r2SCAN meta-GGA predicts that Mg6SSe5 (P31m) has a formation energy of -1.5 eV/atom.
r2SCAN meta-GGA gives NbPV2 (P42/n) a formation energy of -0.7 eV/atom.
r2SCAN meta-GGA gives GeHg2P4Pb (I-4) a formation energy of 0.1 eV/atom.
r2SCAN meta-GGA gives Mg3S2Se (P-3m1) a formation energy of -1.6 eV/atom.
r2SCAN meta-GGA gives AuMg6 (Cmcm) a formation energy of -0.2 eV/atom.
HSEsol gives Al5As3S3 (Cm) a formation energy of -0.8 eV/atom.
r2SCAN+U predicts that Al2O5V (Cmcm) has a formation energy of -3.0 eV/atom.
optB86b-vdW predicts that Sn2Te3 (R-3m) has a formation energy of -0.2 eV/atom.
r2SCAN+rVV10 predicts that TaNi6In (P63/mmc) has a formation energy of -0.2 eV/atom.
HSE06+D3 gives AgGaSnSe4 (I-4) a formation energy of -0.5 eV/atom.
r2SCAN meta-GGA predicts that O6Sn2Zr (P-31m) has a formation energy of -2.4 eV/atom.
r2SCAN meta-GGA predicts that copper(II) sulfide (R-3m) (no spin) has a formation energy of -0.2 eV/atom. In the lab, CuS (covellite, P63/mmc) shows a formation enthalpy of -53.1 kJ/mol (298.15 K).
r2SCAN+rVV10 gives BiSc2Se (R-3m) a formation energy of -1.3 eV/atom.
HSE06 hybrid DFT gives As3Ge2SbZn2 (C2) a formation energy of -0.2 eV/atom.
HSE06 hybrid DFT predicts that Ag3P11 (Cm) has a formation energy of -0.1 eV/atom.
r2SCAN meta-GGA gives Ru3Si7 (Im-3m) a formation energy of -0.3 eV/atom.
r2SCAN meta-GGA predicts that NY2Zn (Cmcm) has a formation energy of -1.1 eV/atom.
r2SCAN meta-GGA gives Al3N5Sr3 (P-1) a formation energy of -1.3 eV/atom.
r2SCAN meta-GGA gives CuNi2Si4 (R-3m) a formation energy of -0.1 eV/atom.
r2SCAN meta-GGA gives Sc3Ni2Zn3 (Cmcm) a formation energy of -0.4 eV/atom.
r2SCAN meta-GGA predicts that O3OsPb (Fd-3m) has a formation energy of -1.1 eV/atom.
r2SCAN meta-GGA predicts that Mo2W (Fmmm) has a formation energy of 0.0 eV/atom.
r2SCAN meta-GGA predicts that AcPd2Sn2 (Fddd) has a formation energy of -0.8 eV/atom.
r2SCAN meta-GGA predicts that CoOs3 (Pmmm) has a formation energy of 0.5 eV/atom.